Q: What does PET-OMAD-S (machine-learned potential) give for Ba<sub>2</sub>Na<sub>3</sub>Se<sub>2</sub>Te<sub>2</sub> (space group #139)?
A: The formation energy is -1.08 eV/atom.

Q: What does RPA@r2SCAN give for NiVGe (space group #139)?
A: The formation energy is -0.20 eV/atom.

Q: What does HSE06 hybrid DFT give for La<sub>2</sub>Pt<sub>3</sub>Pd<sub>4</sub> (space group #69) (remark: doubtful: it includes the strain energy of another functional's geometry)?
A: The formation energy is -0.95 eV/atom.

Q: What does DFT-LDA give for Ge<sub>3</sub>SiC (space group #46) (remark: doubtful: it includes the strain energy of another functional's geometry)?
A: The formation energy is 0.55 eV/atom.

Q: What does RPA@r2SCAN give for NaLiWO<sub>4</sub> (space group #82) (remark: doubtful: it includes the strain energy of another functional's geometry)?
A: The formation energy is -2.24 eV/atom.

Task: estimate the r2SCAN meta-GGA result for Th<sub>2</sub>CrSnN<sub>2</sub>As<sub>2</sub> (space group #115).
Answer: formation energy -1.12 eV/atom

Task: estimate the DFT-LDA result for PdHF6 (space group C2/m) (remark: doubtful: it includes the strain energy of another functional's geometry).
Answer: formation energy -1.35 eV/atom

Task: estimate the MS-PBEl result for Pt<sub>3</sub>Cu<sub>5</sub> (space group #99) (remark: doubtful: it includes the strain energy of another functional's geometry).
Answer: formation energy -0.09 eV/atom

Task: estimate the r2SCAN+D3(BJ)-ATM result for C8H10FNO (space group P-1).
Answer: formation energy -0.36 eV/atom

Q: What does HSE06 hybrid DFT give for InAlO<sub>3</sub> (space group #161)?
A: The formation energy is -2.37 eV/atom.

Q: What does RPA@r2SCAN give for TiZrAl4 (space group F-43m)?
A: The formation energy is -0.45 eV/atom.

Task: estimate the PET-OMAD-S (machine-learned potential) result for Mg<sub>4</sub>LaZn (space group #51).
Answer: formation energy -0.09 eV/atom

Q: What does r2SCAN+rVV10 give for PoAsBr (space group P3m1)?
A: The formation energy is -0.33 eV/atom.

Q: What does DFT (PBEsol) give for monoclinic Zr2NbWN4 (space group C2/m)?
A: The formation energy is -1.31 eV/atom.

Q: What does rVV10 give for Hf<sub>2</sub>Zr<sub>4</sub>RuSn<sub>2</sub> (space group #38) (remark: doubtful: it includes the strain energy of another functional's geometry)?
A: The formation energy is -0.35 eV/atom.

Task: estimate the MS-PBEl result for RuCo<sub>2</sub>Ni<sub>2</sub>Si<sub>10</sub> (space group #160) (remark: doubtful: it includes the strain energy of another functional's geometry).
Answer: formation energy -0.33 eV/atom

Q: What does DFT (PBEsol) give for BeHgGe<sub>2</sub>As<sub>4</sub> (space group #39)?
A: The formation energy is -0.02 eV/atom.

Task: estimate the TM result for HfTaS2Se2 (space group C2/m) (remark: doubtful: it includes the strain energy of another functional's geometry).
Answer: formation energy -1.21 eV/atom

Q: What does HSE06 hybrid DFT give for Ti<sub>2</sub>WP<sub>2</sub> (space group #127)?
A: The formation energy is -0.96 eV/atom.

Q: What does HSE06 hybrid DFT give for Sn<sub>3</sub>Bi<sub>6</sub>SbAs<sub>2</sub> (space group #12) (remark: doubtful: it includes the strain energy of another functional's geometry)?
A: The formation energy is 0.14 eV/atom.

Q: What does WC give for TaAg6Sb (space group P4/mmm) (remark: doubtful: it includes the strain energy of another functional's geometry)?
A: The formation energy is 0.27 eV/atom.

Q: What does PET-OMat-S (machine-learned potential) give for Sc<sub>4</sub>GaC<sub>2</sub>Pb (space group #187)?
A: The formation energy is -0.60 eV/atom.

Q: What does DFT (PBEsol) give for NaInBi (space group P1)?
A: The formation energy is -0.18 eV/atom.

Q: What does r2SCAN+D3(BJ) give for Cu4CdHgBr8 (space group Amm2) (remark: doubtful: it includes the strain energy of another functional's geometry)?
A: The formation energy is -0.64 eV/atom.